Calculated properties

1. W2MoGeSi5 (Cm, No. 8), (010)-oriented surface, slab thickness = 9.1 Å: r2SCAN ⟨d_NN⟩ 2.521 Å, slab thickness d between the centres of the outermost atoms 7.291 Å, shortest interatomic distance 2.488 Å
2. BaTe3 (P-42_1m, No. 113), (100)-oriented surface, slab thickness = 11.9 Å: PBEsol ⟨d_NN⟩ 3.122 Å, slab thickness d between the centres of the outermost atoms 11.15 Å, shortest interatomic distance 2.972 Å
3. KAlTi2O6 (Amm2, No. 38), (110)-oriented surface, slab thickness = 6.4 Å: PBEsol ⟨d_NN⟩ 1.837 Å, slab thickness d between the centres of the outermost atoms 5.372 Å, shortest interatomic distance 1.684 Å
4. A-type Sc2O3, (0001)-oriented surface, slab thickness = 22.2 Å: PBEsol ⟨d_NN⟩ 2.096 Å, slab thickness d between the centres of the outermost atoms 20.68 Å, shortest interatomic distance 2.020 Å
5. PtNiGe2 (Pmn2_1, No. 31), (100)-oriented surface, slab thickness = 3.6 Å: PBE ⟨d_NN⟩ 2.492 Å, slab thickness d between the centres of the outermost atoms 2.808 Å, shortest interatomic distance 2.492 Å
6. AlAs, (110)-oriented slab, approximately 14 Å thick, with P on the outermost As sites: PBEsol ⟨d_NN⟩ 2.409 Å, vertical distance between the top and bottom atoms 12.20 Å, substituent–host nearest-neighbor distance in the film 2.354 Å
7. AlCu (P4/mmm), (110) surface, 4.0 Å film: PBEsol ⟨d_NN⟩ 2.518 Å, slab thickness d between the centres of the outermost atoms 2.145 Å, shortest interatomic distance 2.413 Å
8. SnCdTe2 (R-3m, No. 166), (11-20)-oriented surface, slab thickness = 8.9 Å: PBE ⟨d_NN⟩ 2.859 Å, slab thickness d between the centres of the outermost atoms 7.630 Å, shortest interatomic distance 2.806 Å
9. marcasite-type FeSe2, (010)-oriented surface, slab thickness = 17.4 Å: r2SCAN (remark: doubtful) ⟨d_NN⟩ 2.339 Å, slab thickness d between the centres of the outermost atoms 15.95 Å, shortest interatomic distance 2.253 Å
10. BiSbSeTe2 (R3m), sheet, 2 layers: PBE+D3(BJ) ⟨d_NN⟩ 3.008 Å, vertical distance between the top and bottom atoms 17.06 Å, mean spacing of neighbouring layers 9.901 Å
11. BaCO3 (Pnma, No. 62), (001)-oriented surface, slab thickness = 13.3 Å: LDA ⟨d_NN⟩ 1.562 Å, slab thickness d between the centres of the outermost atoms 11.65 Å, shortest interatomic distance 1.277 Å
12. ordered Ga0.2Al0.8As0.8Sb0.2 (R3m, No. 160), (11-20)-oriented surface, slab thickness = 4.1 Å: PBEsol ⟨d_NN⟩ 2.421 Å, slab thickness d between the centres of the outermost atoms 2.978 Å, shortest interatomic distance 2.394 Å
13. ordered FeGe0.5Si0.5 (Pmn2_1, No. 31), (010)-oriented surface, slab thickness = 11.0 Å: PBEsol ⟨d_NN⟩ 2.348 Å, slab thickness d between the centres of the outermost atoms 10.40 Å, shortest interatomic distance 2.252 Å
14. CoNiGeSi (Pmc2_1, No. 26), (010)-oriented surface, slab thickness = 5.8 Å: PBEsol ⟨d_NN⟩ 2.231 Å, slab thickness d between the centres of the outermost atoms 4.601 Å, shortest interatomic distance 2.190 Å
15. ordered Ga0.5Al0.5P (P3m1, No. 156), (11-20)-oriented surface, slab thickness = 5.7 Å: LDA ⟨d_NN⟩ 2.310 Å, slab thickness d between the centres of the outermost atoms 4.190 Å, shortest interatomic distance 2.277 Å
16. Ti2N2O (Cc, No. 9), (010)-oriented surface, slab thickness = 7.7 Å: PBE ⟨d_NN⟩ 1.880 Å, slab thickness d between the centres of the outermost atoms 6.757 Å, shortest interatomic distance 1.803 Å
17. InGa5P6 (Cm, No. 8), (010)-oriented surface, slab thickness = 11.7 Å: PBEsol ⟨d_NN⟩ 2.352 Å, slab thickness d between the centres of the outermost atoms 10.53 Å, shortest interatomic distance 2.322 Å
18. rhombohedral BN, free-standing 2D crystal, 3L: rev-vdW-DF2 ⟨d_NN⟩ 1.450 Å, vertical distance between the top and bottom atoms 6.579 Å, mean spacing of neighbouring layers 3.289 Å
19. PtPdSi2 (Pmn2_1, No. 31), (100)-oriented surface, slab thickness = 5.3 Å: LDA ⟨d_NN⟩ 2.370 Å, slab thickness d between the centres of the outermost atoms 3.380 Å, shortest interatomic distance 2.351 Å
20. wurtzite AlN (P6_3mc, No. 186), (10-10)-oriented surface, slab thickness = 10.8 Å: r2SCAN ⟨d_NN⟩ 1.834 Å, slab thickness d between the centres of the outermost atoms 8.865 Å, shortest interatomic distance 1.761 Å
21. ordered Mg0.5Zn0.5O (Cmmm, No. 65), (100)-oriented surface, slab thickness = 11.6 Å: PBEsol ⟨d_NN⟩ 1.913 Å, slab thickness d between the centres of the outermost atoms 10.66 Å, shortest interatomic distance 1.885 Å
22. MnFeCo2 (P4mm, No. 99), (110)-oriented surface, slab thickness = 3.4 Å: PBEsol ⟨d_NN⟩ 2.388 Å, slab thickness d between the centres of the outermost atoms 2.022 Å, shortest interatomic distance 2.359 Å
23. ordered Sc0.5Al0.5N (P3m1, No. 156), (11-20)-oriented surface, slab thickness = 5.0 Å: PBEsol ⟨d_NN⟩ 1.891 Å, slab thickness d between the centres of the outermost atoms 3.469 Å, shortest interatomic distance 1.816 Å
24. MgZn2S3 (Cc, No. 9), (010)-oriented surface, slab thickness = 17.2 Å: LDA ⟨d_NN⟩ 2.297 Å, slab thickness d between the centres of the outermost atoms 15.60 Å, shortest interatomic distance 2.217 Å